{"compound": "a single S adatom on bare tetragonal W2N(001), of the β-Mo2N type", "method": "rev-vdW-DF2", "remark": "the surface is metastable, as it has a lower form", "nearest-neighbor W distance at the saddle point of the minimum-barrier hop [angstrom]": 2.19, "elevation above the unadsorbed surface's outermost atom at the activated state of the easiest hop [angstrom]": 2.13, "q_Bader at the saddle point of the easiest hop [e]": -0.66, "Hirshfeld spin moment (absolute value) of the diffusing adatom at the top of the lowest hopping barrier [Bohr magnetons]": 0.00}